Computed values

Q: What does an optimally tuned hybrid with spin-orbit coupling give for BaMg3O12TlV3 (C2/c)?
A: The calculated band gap is 4.72 eV.